Simulation summary

crystal & symmetry & system & functional & remark & result & experimental value \\
\hline
Au (111) & Fm$\bar{3}$m & 14.1 Å thick & DFT (PBE) & - & density of states within about 0.2 eV of the Fermi level 0.292 states/eV per atom & - \\
Cu$_3$SbSe$_4$ (100) & I$\bar{4}$2m & 11.5 Å thick & MACE-MPA-0 (machine-learned potential) & - & surface energy 0.47 J/m2 & - \\
CsCl-type IrGa & Pm-3m & - & DFT (PBE) & - & lattice constant a 3.059 Å; density 15.19 g/cm³; mean distance to the nearest neighbour 2.649 Å; shortest distance between two atoms 2.649 Å & a = 3.004 Å (CsCl type) \\
Ga2Al2GeO8 & C2/m & - & MS2 & - & calculated band gap 3.33 eV & - \\
C$_2$MoTi & R$\bar{3}$m & - & DFT (r2SCAN) & - & lattice constant a 3.055 Å; lattice constant c 15.15 Å; density 6.827 g/cm³; mean distance to the nearest neighbour 2.164 Å; shortest distance between two atoms 2.159 Å & - \\
MoSi2-type AlCr$_2$ (110) & - & 4.1 Å thick & DFT (PBEsol) & doubtful & surface energy 2.45 J/m2 & - \\
Fe$_2$SeTe (11$\bar{2}$0) & P$\bar{6}$m2 & 3.9 Å thick & PW91 & doubtful: it includes the strain energy of another functional's geometry & surface energy 0.26 J/m2 & - \\
AlAsInP (11$\bar{2}$0) & R3m & 8.1 Å thick & DFT (PBEsol) & - & ionization energy 5.35 eV & - \\